DFT results

* DyGa2 (P6/mmm): r²SCAN resistivity at 300 K of a square wire 8 nm wide in r2SCAN 38.7 μΩ cm
* Ni9In7Ga2 (P-62m): r²SCAN resistivity at 300 K of a square wire 8 nm wide in r2SCAN 7.5 μΩ cm
* Dy2IrAg (Fm-3m): r²SCAN resistivity at 300 K of a square wire 8 nm wide in r2SCAN 27.3 μΩ cm
* MgCuGe (P4/nmm): r²SCAN resistivity at 300 K of a square wire 8 nm wide in r2SCAN 20.2 μΩ cm
* PdIn (Pm-3m): r²SCAN resistivity at 300 K of a square wire 8 nm wide in r2SCAN 22.8 μΩ cm
* YTe2Se (Cmcm): r²SCAN resistivity at 300 K of a square wire 8 nm wide in r2SCAN 28.6 μΩ cm
* Sc3SiSe2 (Immm): r²SCAN resistivity at 300 K of a square wire 8 nm wide in r2SCAN 28.6 μΩ cm
* Sc2InN (P63/mmc): r²SCAN resistivity at 300 K of a square wire 8 nm wide in r2SCAN 24.7 μΩ cm
* TiTa3 (R3m): r²SCAN resistivity at 300 K of a square wire 8 nm wide in r2SCAN 58.9 μΩ cm
* Li2PdH2 (I4/mmm): r²SCAN resistivity at 300 K of a square wire 8 nm wide in r2SCAN 26.5 μΩ cm
* DyNbB4 (P6/mmm): r²SCAN resistivity at 300 K of a square wire 8 nm wide in r2SCAN 22.1 μΩ cm
* Zr2Nb2Zn (I4/mmm): r²SCAN resistivity at 300 K of a square wire 8 nm wide in r2SCAN 43.5 μΩ cm